First-principles data

Crystal	Space group	Case	Method	Remark	Result	experimental value
chalcopyrite AgInSe2	I-42d	As substituting for In, 1 in 8	HSE	-	calculated widest gap near the Fermi level 0.841 eV; calculated gap between filled and empty levels 0.841 eV	undoped AgInSe2 (chalcopyrite, I-42d): band gap 1.23 eV
LaNa2Se4Y	P2/m, #10	V_{Na}^{0} center (site 2 of 2), calculated in a cell of 32 atoms	HSE	doubtful	net spin moment of the cell 0.000 μB; largest spin moment on one atom 0.000 μB	-